Simulation summary

Task: estimate the HSE06+D3(BJ) result for C18H12As4 in P-1, triclinic (remark: doubtful: the cells may differ in a second way, such as a distortion that only some of them made, so their differences needn't come from the stated change).
Answer: calculated band gap 1.77 eV

Q: What does HISS give for beta-MnO2 in P42/mnm, tetragonal (+1.5% biaxial strain in the (001) plane)?
A: The calculated band gap is 2.36 eV.
When unstrained MnO2 (β, P42/mnm) is measured, the band gap is 0.26 eV.

Task: estimate the rev-vdW-DF2 result for As6S2Te7 in C2/m, monoclinic (on the lattice of Sb6S2Te7) (remark: doubtful: the gap is so narrow that the bands may be crossed or inverted).
Answer: calculated band gap 0.10 eV

Task: estimate the M06-SX result for Al5CuAgNi in P3m1, trigonal.
Answer: calculated band gap 0.00 eV